Relaxed structures from a DFT study of OH adsorbed on Al-terminated RuAl(100) precovered with 13.0 O per nm²

They can include metastable forms and reference structures, such as a clean host or a free molecule. Learned potentials proposed many of the starting structures, and made any amorphous part.

A slab (Al48HO15Ru36), relaxed in rev-vdW-DF2 with the first 48 atoms held:
100
Lattice="10.7907 0 0 -4.1503 9.9606 0 0 0 25" pbc="T T F"
Al 0 0 6
Al 4.15 0.83 6
Al 8.3 1.66 6
Al 1.66 2.49 6
Al 5.81 3.32 6
Al -0.83 4.15 6
Al 3.32 4.98 6
Al 7.471 5.81 6
Al 0.83 6.64 6
Al 4.98 7.471 6
Al -1.66 8.3 6
Al 2.49 9.131 6
Ru 2.075 0.415 7.496
Ru 6.225 1.245 7.496
Ru -0.415 2.075 7.496
Ru 3.735 2.905 7.496
Ru 7.886 3.735 7.496
Ru 1.245 4.565 7.496
Ru 5.395 5.395 7.496
Ru -1.245 6.225 7.496
Ru 2.905 7.056 7.496
Ru 7.055 7.886 7.496
Ru 0.415 8.716 7.496
Ru 4.565 9.546 7.496
Al 0 0 8.993
Al 4.15 0.83 8.993
Al 8.3 1.66 8.993
Al 1.66 2.49 8.993
Al 5.81 3.32 8.993
Al -0.83 4.15 8.993
Al 3.32 4.98 8.993
Al 7.471 5.81 8.993
Al 0.83 6.64 8.993
Al 4.98 7.471 8.993
Al -1.66 8.3 8.993
Al 2.49 9.131 8.993
Ru 2.075 0.415 10.489
Ru 6.225 1.245 10.489
Ru -0.415 2.075 10.489
Ru 3.735 2.905 10.489
Ru 7.886 3.735 10.489
Ru 1.245 4.565 10.489
Ru 5.395 5.395 10.489
Ru -1.245 6.225 10.489
Ru 2.905 7.056 10.489
Ru 7.055 7.886 10.489
Ru 0.415 8.716 10.489
Ru 4.565 9.546 10.489
Al 4.107 0.853 11.902
Al 1.644 2.489 11.921
Al -0.787 4.133 11.938
Al 7.417 5.86 11.947
Al 5.009 7.47 11.946
Al 2.534 9.087 11.899
Al 0.009 0.006 11.99
Al 8.32 1.689 11.994
Al 5.808 3.324 11.977
Al 3.307 4.973 11.953
Al 0.823 6.603 12.009
Al -1.678 8.289 11.995
Ru 2.1 0.461 13.406
Ru 6.149 1.106 13.381
Ru 3.687 2.878 13.39
Ru 7.954 3.876 13.427
Ru 5.361 5.4 13.396
Ru 2.946 7.064 13.397
Ru 0.505 8.815 13.383
Ru 4.544 9.535 13.382
Ru -0.375 2.099 13.453
Ru 1.269 4.51 13.47
Ru -1.341 6.098 13.456
Ru 7.055 7.893 13.544
Al 5.561 3.339 14.948
Al -1.86 8.439 14.98
Al 8.564 1.479 15.053
O 7.081 2.445 15.059
Al -0.788 4.141 15.149
Al 1.155 6.489 15.069
O -0.327 7.496 15.081
Al 4.097 0.868 15.164
Al 2.625 9.031 15.166
Al 7.013 6.191 15.393
O 8.541 5.157 15.497
O 5.66 4.974 15.615
O 2.503 0.181 15.665
O -0.801 2.398 15.742
O 4.038 2.622 15.689
O 0.828 4.809 15.749
O 2.716 7.284 15.74
Al 5.841 8.783 15.746
O 4.212 9.736 15.715
Al 0.858 1.176 15.824
O 1.304 9.957 15.838
Al 2.534 3.777 15.969
Al 4.23 6.154 16.143
O 5.611 7.208 16.504
O -4.077 9.901 16.695
O 1.65 2.461 16.861
O 3.281 4.976 16.924
H 1.041 2.79 17.546

A slab (Al48HO15Ru36), relaxed in rev-vdW-DF2 with the first 48 atoms held:
100
Lattice="10.7907 0 0 -4.1503 9.9606 0 0 0 25" pbc="T T F"
Al 0 0 6
Al 4.15 0.83 6
Al 8.3 1.66 6
Al 1.66 2.49 6
Al 5.81 3.32 6
Al -0.83 4.15 6
Al 3.32 4.98 6
Al 7.471 5.81 6
Al 0.83 6.64 6
Al 4.98 7.471 6
Al -1.66 8.3 6
Al 2.49 9.131 6
Ru 2.075 0.415 7.496
Ru 6.225 1.245 7.496
Ru -0.415 2.075 7.496
Ru 3.735 2.905 7.496
Ru 7.886 3.735 7.496
Ru 1.245 4.565 7.496
Ru 5.395 5.395 7.496
Ru -1.245 6.225 7.496
Ru 2.905 7.056 7.496
Ru 7.055 7.886 7.496
Ru 0.415 8.716 7.496
Ru 4.565 9.546 7.496
Al 0 0 8.993
Al 4.15 0.83 8.993
Al 8.3 1.66 8.993
Al 1.66 2.49 8.993
Al 5.81 3.32 8.993
Al -0.83 4.15 8.993
Al 3.32 4.98 8.993
Al 7.471 5.81 8.993
Al 0.83 6.64 8.993
Al 4.98 7.471 8.993
Al -1.66 8.3 8.993
Al 2.49 9.131 8.993
Ru 2.075 0.415 10.489
Ru 6.225 1.245 10.489
Ru -0.415 2.075 10.489
Ru 3.735 2.905 10.489
Ru 7.886 3.735 10.489
Ru 1.245 4.565 10.489
Ru 5.395 5.395 10.489
Ru -1.245 6.225 10.489
Ru 2.905 7.056 10.489
Ru 7.055 7.886 10.489
Ru 0.415 8.716 10.489
Ru 4.565 9.546 10.489
Al 4.108 0.852 11.902
Al 1.644 2.489 11.92
Al -0.789 4.133 11.943
Al 5.008 7.469 11.945
Al 2.533 9.088 11.9
Al 0.009 0.006 11.989
Al 8.324 1.689 11.993
Al 5.807 3.326 11.976
Al 3.307 4.974 11.954
Al 7.418 5.859 11.952
Al 0.825 6.601 12.007
Al -1.681 8.289 11.994
Ru 2.103 0.462 13.407
Ru 6.154 1.112 13.377
Ru 3.686 2.875 13.39
Ru 7.948 3.868 13.43
Ru 5.357 5.4 13.398
Ru 2.946 7.067 13.398
Ru 0.501 8.809 13.381
Ru 4.541 9.534 13.382
Ru -0.372 2.096 13.454
Ru 1.272 4.51 13.469
Ru -1.334 6.108 13.457
Ru 7.052 7.895 13.543
Al 5.56 3.337 14.948
Al -1.863 8.441 14.98
Al 8.566 1.477 15.053
O 7.08 2.439 15.059
Al -0.783 4.135 15.136
Al 1.154 6.488 15.07
O -0.328 7.497 15.08
Al 4.112 0.856 15.179
Al 2.61 9.04 15.18
Al 7.011 6.191 15.385
O 8.541 5.153 15.468
O 5.662 4.971 15.617
O 2.504 0.182 15.663
O -0.8 2.397 15.743
O 4.038 2.616 15.686
O 0.826 4.808 15.747
O 2.714 7.286 15.737
Al 5.839 8.783 15.745
O 4.21 9.734 15.712
Al 0.86 1.175 15.825
O 1.303 9.954 15.89
Al 2.535 3.774 15.963
Al 4.229 6.155 16.134
O 5.61 7.207 16.499
O -4.076 9.899 16.693
O 1.651 2.461 16.861
O 3.281 4.976 16.917
H 1.041 2.795 17.541

A slab (Al48HO15Ru36), relaxed in rev-vdW-DF2 with the first 48 atoms held:
100
Lattice="10.7907 0 0 -4.1503 9.9606 0 0 0 25" pbc="T T F"
Al 0 0 6
Al 4.15 0.83 6
Al 8.3 1.66 6
Al 1.66 2.49 6
Al 5.81 3.32 6
Al -0.83 4.15 6
Al 3.32 4.98 6
Al 7.471 5.81 6
Al 0.83 6.64 6
Al 4.98 7.471 6
Al -1.66 8.3 6
Al 2.49 9.131 6
Ru 2.075 0.415 7.496
Ru 6.225 1.245 7.496
Ru -0.415 2.075 7.496
Ru 3.735 2.905 7.496
Ru 7.886 3.735 7.496
Ru 1.245 4.565 7.496
Ru 5.395 5.395 7.496
Ru -1.245 6.225 7.496
Ru 2.905 7.056 7.496
Ru 7.055 7.886 7.496
Ru 0.415 8.716 7.496
Ru 4.565 9.546 7.496
Al 0 0 8.993
Al 4.15 0.83 8.993
Al 8.3 1.66 8.993
Al 1.66 2.49 8.993
Al 5.81 3.32 8.993
Al -0.83 4.15 8.993
Al 3.32 4.98 8.993
Al 7.471 5.81 8.993
Al 0.83 6.64 8.993
Al 4.98 7.471 8.993
Al -1.66 8.3 8.993
Al 2.49 9.131 8.993
Ru 2.075 0.415 10.489
Ru 6.225 1.245 10.489
Ru -0.415 2.075 10.489
Ru 3.735 2.905 10.489
Ru 7.886 3.735 10.489
Ru 1.245 4.565 10.489
Ru 5.395 5.395 10.489
Ru -1.245 6.225 10.489
Ru 2.905 7.056 10.489
Ru 7.055 7.886 10.489
Ru 0.415 8.716 10.489
Ru 4.565 9.546 10.489
Al 10.778 0.011 11.943
Al 5.757 3.342 11.934
Al 3.313 4.973 11.908
Al 0.883 6.606 11.906
Al -1.705 8.339 11.902
Al 4.16 0.842 11.994
Al 8.343 1.605 11.959
Al 1.655 2.486 11.951
Al -0.836 4.154 11.988
Al 7.465 5.802 11.989
Al 4.972 7.495 11.958
Al 2.531 9.14 12.023
Ru 2.054 0.4 13.409
Ru 6.289 1.36 13.446
Ru -0.39 2.067 13.42
Ru 3.695 2.946 13.425
Ru 7.788 3.621 13.418
Ru 1.285 4.575 13.41
Ru 5.34 5.405 13.385
Ru -1.152 6.383 13.4
Ru 2.908 6.994 13.396
Ru 7.057 7.915 13.389
Ru 0.343 8.584 13.389
Ru 4.635 9.533 13.614
Al 3.934 0.96 14.995
Al -0.631 4.073 14.956
Al 7.17 5.979 15.023
Al 2.768 8.937 15.028
Al 8.499 1.508 15.129
Al 5.587 3.484 15.14
O 8.665 5.021 15.06
O 1.239 9.895 15.092
Al 0.966 6.53 15.179
Al -1.817 8.392 15.183
O 7.035 2.494 15.485
O 2.409 0.196 15.7
O -0.795 2.425 15.683
O 4.038 2.654 15.722
O 0.889 4.775 15.721
O 5.652 5.23 15.744
O 2.558 7.229 15.699
O -0.444 7.434 15.713
O 7.394 7.646 15.723
Al 0.747 1.203 15.845
Al 2.516 3.783 16.044
Al 5.825 8.687 15.984
Al 4.098 6.26 16.384
O 10.598 0.114 16.755
O 1.615 2.447 16.883
O 4.864 7.659 16.947
O 3.271 4.931 17.042
H 1.029 2.77 17.59

A slab (Al48HO15Ru36), relaxed in rev-vdW-DF2 with the first 48 atoms held:
100
Lattice="10.7907 0 0 -4.1503 9.9606 0 0 0 25" pbc="T T F"
Al 0 0 6
Al 4.15 0.83 6
Al 8.3 1.66 6
Al 1.66 2.49 6
Al 5.81 3.32 6
Al -0.83 4.15 6
Al 3.32 4.98 6
Al 7.471 5.81 6
Al 0.83 6.64 6
Al 4.98 7.471 6
Al -1.66 8.3 6
Al 2.49 9.131 6
Ru 2.075 0.415 7.496
Ru 6.225 1.245 7.496
Ru -0.415 2.075 7.496
Ru 3.735 2.905 7.496
Ru 7.886 3.735 7.496
Ru 1.245 4.565 7.496
Ru 5.395 5.395 7.496
Ru -1.245 6.225 7.496
Ru 2.905 7.056 7.496
Ru 7.055 7.886 7.496
Ru 0.415 8.716 7.496
Ru 4.565 9.546 7.496
Al 0 0 8.993
Al 4.15 0.83 8.993
Al 8.3 1.66 8.993
Al 1.66 2.49 8.993
Al 5.81 3.32 8.993
Al -0.83 4.15 8.993
Al 3.32 4.98 8.993
Al 7.471 5.81 8.993
Al 0.83 6.64 8.993
Al 4.98 7.471 8.993
Al -1.66 8.3 8.993
Al 2.49 9.131 8.993
Ru 2.075 0.415 10.489
Ru 6.225 1.245 10.489
Ru -0.415 2.075 10.489
Ru 3.735 2.905 10.489
Ru 7.886 3.735 10.489
Ru 1.245 4.565 10.489
Ru 5.395 5.395 10.489
Ru -1.245 6.225 10.489
Ru 2.905 7.056 10.489
Ru 7.055 7.886 10.489
Ru 0.415 8.716 10.489
Ru 4.565 9.546 10.489
Al 4.143 0.783 11.933
Al 5.842 3.341 11.919
Al -0.87 4.106 11.949
Al 7.456 5.873 11.906
Al 4.95 7.463 11.924
Al 2.47 9.112 11.924
Al 0.006 0.041 11.961
Al 1.742 2.514 11.96
Al 0.793 6.591 12.013
Al -1.672 8.292 12.045
Al 8.338 1.736 12.051
Al 3.305 4.942 12.054
Ru 4.503 9.536 13.344
Ru 6.218 1.229 13.363
Ru 5.439 5.443 13.411
Ru -1.342 6.088 13.446
Ru 2.908 7.064 13.394
Ru 6.968 7.927 13.354
Ru 0.439 8.694 13.389
Ru 2.101 0.496 13.474
Ru -0.261 2.072 13.474
Ru 3.918 2.793 13.48
Ru 7.775 3.906 13.464
Ru 1.132 4.481 13.451
Al 4.258 0.713 15.123
Al 4.785 7.585 15.22
Al 2.296 2.755 15.325
Al -1.196 3.689 15.294
Al 2.398 9.038 15.256
O 0.524 3.164 15.381
O 8.5 5.102 15.393
Al 9.449 0.839 15.499
Al 7.427 6.542 15.487
O 6.504 8.16 15.496
O 6.098 0.86 15.632
Al 1.993 5.696 15.632
Al -0.446 7.323 15.613
O 0.543 8.856 15.64
O 4.201 9.363 15.645
Al 6.933 2.474 15.677
Al 4.722 4.256 15.691
O 5.561 5.931 15.673
O 2.985 7.241 15.692
Al -2.857 9.339 15.736
O 2.53 0.878 15.855
O 8.681 2.33 16.2
O 2.973 4.295 16.25
O 0.455 6.039 16.348
O -2.049 7.767 16.266
O 5.872 3.403 16.641
O 0.029 0.409 16.671
H 0.385 1.191 17.131

A slab (Al48O14Ru36), relaxed in rev-vdW-DF2 with the first 48 atoms held:
98
Lattice="10.7907 0 0 -4.1503 9.9606 0 0 0 25" pbc="T T F"
Al 0 0 6
Al 4.15 0.83 6
Al 8.3 1.66 6
Al 1.66 2.49 6
Al 5.81 3.32 6
Al -0.83 4.15 6
Al 3.32 4.98 6
Al 7.471 5.81 6
Al 0.83 6.64 6
Al 4.98 7.471 6
Al -1.66 8.3 6
Al 2.49 9.131 6
Ru 2.075 0.415 7.496
Ru 6.225 1.245 7.496
Ru -0.415 2.075 7.496
Ru 3.735 2.905 7.496
Ru 7.886 3.735 7.496
Ru 1.245 4.565 7.496
Ru 5.395 5.395 7.496
Ru -1.245 6.225 7.496
Ru 2.905 7.056 7.496
Ru 7.055 7.886 7.496
Ru 0.415 8.716 7.496
Ru 4.565 9.546 7.496
Al 0 0 8.993
Al 4.15 0.83 8.993
Al 8.3 1.66 8.993
Al 1.66 2.49 8.993
Al 5.81 3.32 8.993
Al -0.83 4.15 8.993
Al 3.32 4.98 8.993
Al 7.471 5.81 8.993
Al 0.83 6.64 8.993
Al 4.98 7.471 8.993
Al -1.66 8.3 8.993
Al 2.49 9.131 8.993
Ru 2.075 0.415 10.489
Ru 6.225 1.245 10.489
Ru -0.415 2.075 10.489
Ru 3.735 2.905 10.489
Ru 7.886 3.735 10.489
Ru 1.245 4.565 10.489
Ru 5.395 5.395 10.489
Ru -1.245 6.225 10.489
Ru 2.905 7.056 10.489
Ru 7.055 7.886 10.489
Ru 0.415 8.716 10.489
Ru 4.565 9.546 10.489
Al 4.109 0.852 11.906
Al 1.649 2.487 11.91
Al -0.797 4.138 11.93
Al 3.31 4.969 11.946
Al 7.413 5.865 11.944
Al 2.542 9.085 11.902
Al 0.013 0.004 11.98
Al 8.314 1.691 11.999
Al 5.811 3.312 11.983
Al 0.812 6.612 12.01
Al 5.012 7.468 11.951
Al -1.671 8.293 12.004
Ru 2.094 0.468 13.398
Ru 6.148 1.088 13.392
Ru -0.374 2.111 13.421
Ru 3.682 2.88 13.386
Ru 7.957 3.893 13.434
Ru 1.252 4.51 13.428
Ru 5.361 5.387 13.392
Ru 2.943 7.044 13.388
Ru 0.521 8.825 13.397
Ru 4.566 9.539 13.382
Ru -1.361 6.088 13.461
Ru 7.057 7.905 13.552
O 7.088 2.443 15.05
Al 5.553 3.329 14.98
Al -1.86 8.464 15
Al 8.591 1.493 15.069
Al 1.149 6.463 15.084
O -0.334 7.486 15.066
Al 2.697 8.979 15.141
Al 4.074 0.881 15.163
Al -0.792 4.149 15.202
Al 6.987 6.204 15.4
O 8.52 5.165 15.491
O 5.641 4.975 15.626
O 2.511 0.19 15.703
O 4.057 2.599 15.731
O 2.726 7.24 15.75
O 4.251 9.738 15.716
O 1.327 9.923 15.688
O -0.791 2.418 15.773
O 0.814 4.801 15.773
Al 5.902 8.821 15.792
Al 0.955 1.381 16.078
Al 2.4 3.595 16.19
Al 4.21 6.102 16.198
O 5.592 7.214 16.495
O 0.114 0.02 16.716
O 3.249 4.898 16.94
